First-principles data

Q: What does r2SCAN on rescaled PBEsol geometries give for a free-standing 0.23 nm thick (111) film of Pt in Fm-3m (1 atomic layer)?
A: The N(E$_F$) is 2.02 states/(eV atom).

Q: What does rev-vdW-DF2 give for the band of the antisymmetric N-H stretch of NH2 bonded to Si (2 modes per cell) at the reacting site after the step N-H* + Hf(NEtMe)4 → N-Hf(NEtMe)3* + HNEtMe on β-Si$_3$N$_4$(0001) with 6.0 NH$_2$/nm² and 6.0 NH/nm² (supercell cross-section 1.5 nm²) (remark: the product may have lower forms)?
A: The mean internuclear distance r of the bonds taking part in the stretch is 1.022 Å.

Q: What does r2SCAN ΔSCF give for a Ga atom (neighbours O at 1.92, 1.93, 2.01, 2.15 and 2.33 Å; H at 1.67 Å; nearest metal Ga at 2.83 Å; 1.67 Å from the defect) at an O vacancy holding one H (charge +1; as H on metal; the missing O was bonded to 1 In, 1 Ga and 2 Zn; nearest metals Ga at 1.9 Å, In at 2.2 Å, Zn at 2.3 Å, Zn at 2.5 Å and Zn at 3.6 Å) in amorphous InGaZnO$_4$ cooled from the melt at 270 K/ps (remark: not checked against measurements; a learned potential made the glass; includes a lasting rearrangement of the glass; without the cell's charged background, about 0.2 eV higher per unit of positive charge)?
A: The core-electron binding energy shift ΔCEBE of Ga 2p from the Ga mean in the defect-free film is -0.16 eV.

Q: What does r2SCAN with HSE06 band edges give for the H$_\text{C}$ defect in 4H-silicon carbide (Wyckoff 2a site, 4-fold coordinated by Si, mean neighbour distance 1.89 Å)?
A: The E$_{ZPL}$ (hole capture, initial charge 0) is 2.02 eV, the reorganisation energy λ for hole capture by a centre of charge 0 is 0.45 eV, the avg. phonon energy (h⁺ capture at q = 0) is 76 meV, the lower limit of the Huang-Rhys parameter for hole capture at q = 0 is 5.9, the classical activation energy for non-radiative capture of a hole by the defect with charge 0 is 1.39 eV and the 300 K emission peak width (FWHM) for capture of a VBM hole by the 0 charge state is 0.46 eV.

Task: estimate the HISS result for an O vacancy with added NH near the a-SiO$_2$/a-InGaZnO$_4$ interface (3.3 Å deep in a-InGaZnO$_4$, measured from interface 1) (remark: one site in one model; includes a wider rearrangement of the stack; a lower structure may be missing; the passivant doesn't stay bonded at the defect; an unsure charge correction; not checked against measurements).
Answer: energy of the passivating reaction with atom exchange against N$_2$ and H$_2$ molecules (negative when exothermic), Fermi level mid-gap in amorphous InGaZnO$_4$ 1.24 eV and NH$_3$ passivation energy with H$_2$ as by-product, negative when exothermic, Fermi level mid-gap in amorphous InGaZnO$_4$ 2.47 eV

Q: What does transition-state theory on HSE06-D3(BJ)//r2SCAN+rVV10 give for the reaction O-H* + WF6 → O-WF5* + HF at a full inhibitor layer of (dimethylamino)trimethylsilane (bound by SiMe3(NMe2) + H* → SiC3H9* + C2H7N; 2.8 per nm²) on amorphous SiO$_2$ with 4.1 OH/nm² (cell footprint 1.45 nm², gas pressure set to 10 Pa) (remark: not checked against measurements; one patch of a glass that a learned potential made; the slab has a lower form; with estimated vibrations)?
A: The log k (base 10, k in s⁻¹) for the surface reaction from the adsorbed state at 400 °C is -4.5.

Q: What does DFT (PBEsol) give for wz-GaN:Ca,Sn with 12.5% Ca and 12.5% Sn as percentages of all cation sites (zero stress, one Ga$_{36}$Ca$_6$Sn$_6$N$_{48}$ special quasirandom structure (SQS)) (remark: not checked against measurements; the gap is narrow, which makes responses unsure)?
A: The basal-plane static dielectric constant at fixed strain is 11.58 and the static relative permittivity ε$_r$ along c at constant strain is 12.95.

Task: estimate the RPBE result for the (221)[1-10] symmetric tilt grain boundary in β-Sn (remark: not checked against measurements; the work of separation may be too high; the boundary is a wide layer).
Answer: separation energy 0.50 J m⁻²

Q: What does DFT (PBEsol) give for antipolar orthorhombic (Pbca) HfO2 with Si on 6.25% of the cation sites, with the dopants filling adjacent cation planes in turn, normal to the polar phase's c axis (fully relaxed Hf$_{30}$Si$_2$O$_{64}$ supercell) (remark: not checked against measurements)?
A: The shortest pseudocubic lattice parameter is 4.986 Å, the intermediate pseudo-cubic cell parameter is 5.042 Å and the long-axis lattice parameter of the pseudocubic cell is 5.232 Å.

Q: What does r2SCAN + Boltzmann transport with electron-phonon scattering give for LaNiC$_2$ (lanthanum nickel carbide) in Amm2 (c > b > a) (remark: this method missed its lab check on Hall coefficients for a constant mean free path; so anisotropic that a polycrystal's value can lie far from the mean; the phonons aren't converged)?
A: The ordinary low-field Hall coefficient R$_H$ for B ∥ a at 295 K (negative for electrons) is 11.6 ×10⁻¹⁰ m³/C, the ordinary R$_H$ (B ∥ b, B → 0, 295 K) is -0.760 ×10⁻¹⁰ m³/C, the ordinary part of the weak-field Hall coefficient at 295 K for H//c (R$_H$ < 0 if electron-like) is -0.240 ×10⁻¹⁰ m³/C, the direction-averaged initial slope dρ_H/dB of the ordinary Hall resistivity at 295 K (negative if electron-like) is 3.53 ×10⁻¹⁰ m³/C and the phonon-limited Hall mobility at 295 K from direction-averaged transport coefficients is 3.9 cm2/V·s.

Q: What does r2SCAN+rVV10 give for the reaction O-H* + SiPh(OMe)3 → O-SiPh(OMe)2* + MeOH (first ligand exchange) on monoclinic HfO$_2$(-111) with hydroxyl coverages of 2.3 OH/nm² (terminal) and 2.3 OH/nm² (bridging) (periodic surface cell, 1.31 nm²) (remark: the saddle covers only a later part of the step)?
A: The ZPE(TS) − ZPE(initial state of the path) is -0.06 eV and the ZPE correction to the transition state energy, referenced to the separated reactants is -0.04 eV.

Q: What does optB88-vdW//r2SCAN+rVV10 give for the reaction Ru(EtCp)2 → C14H17Ru* + H* (by C-H scission; Ru(EtCp)2 = bis(ethylcyclopentadienyl)ruthenium) at a full inhibitor layer of butanethiol (bound by BuSH → C4H9* + S* + ½ H2; 2.7 per nm²), less one molecule per cell, on pristine W(110) (simulation cell cross-section 1.48 nm²) (remark: not checked against measurements)?
A: The transition-state energy relative to the separated reactants is -0.44 eV, the reaction barrier from the adsorbed state is 1.19 eV and the ΔE$_{TS}$, inhibited minus uninhibited surface, each at its best site is 2.68 eV.

Q: What does rev-vdW-DF2 give for Mo(CH3C(CH2)(CH3)N)((CH3)3CN)Cl2 adsorbed on Mo(110)?
A: The longest C-C bond length in the adsorbate is 1.56 Å, the longest Mo-N bond length in the adsorbate is 2.13 Å, the longest C-N bond length in the adsorbate is 1.52 Å and the longest Mo-Cl bond length in the adsorbate is 2.93 Å.

Task: estimate the r2SCAN+rVV10 result for the reaction Si-CH3 + H2O → Si-OH + CH4 of one molecule with one Si-CH3 bond in organosilicate glass (SiCOH) with one methyl group to three Si (modelled as Si30C10O55H30) (lowest found in a search over such bonds) (remark: barely checked against measurements; the glass is a bond-switching model; probably about 0.2 eV too low, to judge by coupled cluster on molecules).
Answer: barrier height ΔE‡ relative to the infinitely separated molecule and glass 1.40 eV

Q: What does RPBE ΔSCF on r2SCAN+rVV10 geometries give for a Mo atom (bonded to 2 O and 2 Cl, and to N of the surface) of intact adsorbed MoO2Cl2 on clean (100) surface of TiN (surface coverage 0.86 nm⁻²) (remark: its lab check passed, but had no case like this; its calibration, in a metal, may not carry over; less sure for a transition metal in a compound)?
A: The E$_B$(Mo 3d5/2) (E$_F$ = 0, calibrated to one experimental line) is 229.10 eV.

Q: What does scalar-relativistic CCSD(T) give for a single gas-phase pair of neutral Y and Bi atoms (lowest state found, E(AB) − E(A) − E(B)) (remark: not checked against measurements; lacks spin-orbit coupling, which matters here)?
A: The potential energy of interaction with the atoms 1.1 Å apart is 199.1 eV, the potential energy of interaction with the atoms 1.2 Å apart is 135.3 eV, the potential energy of interaction with the atoms 1.3 Å apart is 93.29 eV, the potential energy of interaction with the atoms 1.4 Å apart is 64.46 eV, the potential energy of interaction with the atoms 1.5 Å apart is 44.60 eV and the potential energy of interaction with the atoms 1.6 Å apart is 30.48 eV.